## orthorhombic AgAu3 in Pmm2
PBEsol results
ΔHf: -0.03 eV atom⁻¹

## cubic AgAlNiTi in F-43m
MACE-MPA-0 (machine-learned potential) results
ΔHf: -0.27 eV atom⁻¹

## monoclinic BGa2InSb4 in Pm
LDA results
remark: doubtful: it includes the strain energy of another functional's geometry
ΔHf: 0.16 eV atom⁻¹

## Rb4H4TeS3 in Cm
r²SCAN+D3(BJ) results
ΔHf: -0.75 eV atom⁻¹

## orthorhombic Cd4SnTe5 in Immm
LDA results
ΔHf: -0.28 eV atom⁻¹

## triclinic C2MoW in P-1
HSE06 results
ΔHf: 0.35 eV atom⁻¹

## rhombohedral As2BaTe4 in R-3m
r²SCAN+rVV10 results
ΔHf: -0.44 eV atom⁻¹

## rhombohedral Ga2In3P4Sb in R3m
r²SCAN+D3(BJ)-ATM results
ΔHf: -0.29 eV atom⁻¹